Simulation summary

Task: estimate the r²SCAN result for MgCr2Ir3 (P4/mmm).
Answer: Im ε_inter at ħω = 0.5 eV 95, Im ε_inter at ħω = 0.75 eV 66, Im ε_inter at ħω = 1 eV 62, Im ε_inter at ħω = 1.25 eV 55, Im ε_inter at ħω = 1.5 eV 43 and Im ε_inter at ħω = 2 eV 25

Q: What does r2SCAN+rVV10 give for YbPb2P2 (R-3m)?
A: The Im ε_inter at ħω = 3 eV is 14 and the Im ε_inter at ħω = 5 eV is 11.

Task: estimate the r²SCAN result for L12 Pt3Al.
Answer: Im ε_inter at ħω = 3 eV 16 and Im ε_inter at ħω = 5 eV 7.0

Q: What does r²SCAN give for Ir3Zn5 (Cmmm)?
A: The Im ε_inter at ħω = 0.5 eV is 102, the Im ε_inter at ħω = 0.75 eV is 45, the Im ε_inter at ħω = 1 eV is 30, the Im ε_inter at ħω = 1.25 eV is 23, the Im ε_inter at ħω = 1.5 eV is 18 and the Im ε_inter at ħω = 2 eV is 19.

Q: What does r²SCAN give for RuBiAs (P21/c)?
A: The Im ε_inter at ħω = 0.5 eV is 73, the Im ε_inter at ħω = 0.75 eV is 39, the Im ε_inter at ħω = 1 eV is 25, the Im ε_inter at ħω = 1.25 eV is 18, the Im ε_inter at ħω = 1.5 eV is 15 and the Im ε_inter at ħω = 2 eV is 19.

Task: estimate the r²SCAN result for Ba2Pd4Sn3As (P-4m2).
Answer: Im ε_inter at ħω = 0.5 eV 76, Im ε_inter at ħω = 0.75 eV 48, Im ε_inter at ħω = 1 eV 27, Im ε_inter at ħω = 1.25 eV 35, Im ε_inter at ħω = 1.5 eV 22 and Im ε_inter at ħω = 2 eV 9.4

Task: estimate the r²SCAN result for Cu4Au4Zn (I4/mmm).
Answer: Im ε_inter at ħω = 0.5 eV 124, Im ε_inter at ħω = 0.75 eV 46, Im ε_inter at ħω = 1 eV 17, Im ε_inter at ħω = 1.25 eV 9.4, Im ε_inter at ħω = 1.5 eV 5.8 and Im ε_inter at ħω = 2 eV 5.1

Task: estimate the r²SCAN result for Ni2RhP (Cmcm).
Answer: Im ε_inter at ħω = 0.5 eV 99, Im ε_inter at ħω = 0.75 eV 68, Im ε_inter at ħω = 1 eV 39, Im ε_inter at ħω = 1.25 eV 27, Im ε_inter at ħω = 1.5 eV 21 and Im ε_inter at ħω = 2 eV 20